Simulation summary

Ba2Si5N8 (Pmn21) by r²SCAN => ΔHf -1.4 eV atom⁻¹
Y3C (Immm) by optB86b-vdW => ΔHf -0.2 eV atom⁻¹
BaRh2Si2 (P21/c) by r²SCAN => ΔHf -1.0 eV atom⁻¹
Pr2CuS (Pnma), NSP calculation by r²SCAN => ΔHf -1.2 eV atom⁻¹
Ta11Ru4 (P42/mnm) by PBEsol => ΔHf -0.3 eV atom⁻¹
Y3TaO7 (C2221), NSP calculation by r²SCAN => ΔHf -3.7 eV atom⁻¹
Zn4TeSe2S (I-42m) by HSE06 => ΔHf -0.8 eV atom⁻¹
MgGeF6 (R-3) by r²SCAN+rVV10 => ΔHf -3.2 eV atom⁻¹
CaNi2Si3 (I4/mmm) by r²SCAN => ΔHf -0.5 eV atom⁻¹
Sr3MgZr4(AsO4)8 (Cm), NSP calculation by r²SCANh => ΔHf -2.3 eV atom⁻¹
CoGaGe2 (Cmcm) by PBEsol => ΔHf -0.1 eV atom⁻¹
CaCuGe3 (Cmmm) by r²SCAN => ΔHf -0.3 eV atom⁻¹
TlCuZrSe3 (Cmcm) by r²SCAN => ΔHf -1.0 eV atom⁻¹
BaCaBi (I4/mmm) by r²SCAN+rVV10 => ΔHf -0.9 eV atom⁻¹
orthorhombic MgB12C2 by r²SCAN => ΔHf -0.2 eV atom⁻¹
Pr4Mg5Ge6 (Cmc21) by r²SCAN => ΔHf -0.7 eV atom⁻¹